SnSe$_{2}$, two-dimensional (2D) nanosheet | PBEsol | calculated lowest direct band-gap energy E$_{dir}$: 1.096 eV
Ni$_{4}$GeSi$_{3}$ (#146) | PET-OMat-S (machine-learned potential) | G$_{VRH}$: 34.54 GPa | Hill Young's modulus E$_{H}$: 96.78 GPa | C11: 231.0 GPa | C12: 130.7 GPa | C13: 136.0 GPa | C33: 201.9 GPa
Cs$_{2}$CrCl$_{4}$ (#139) | SevenNet-l3i5 (machine-learned potential) | E$_{f}$: -1.63 eV per atom
GeBiGaSe$_{4}$ (#119) | PBE (remark: doubtful: it includes the strain energy of another functional's geometry) | E$_{f}$: -0.19 eV per atom
CoNiAl$_{2}$ (#6), (001) plane strained biaxially by +1.6% | PBE | net magnetic moment μ: 0.08 Bohr magnetons per atom
MnSe (#166) | PBEsol (remark: doubtful) | m$_{e}$*: 0.70 m₀
CoPt2Ni (Pmmm), +3% biaxial strain in the (100) plane | EAM (force field) | volume per atom: 13.1 Å3/atom
CoC$_{2}$N$_{2}$S$_{2}$, two-dimensional (2D) nanosheet, uniaxial strain of +6% in the sheet plane, transverse to the shortest primitive vector | r2SCAN (remark: doubtful) | EA: 5.17 eV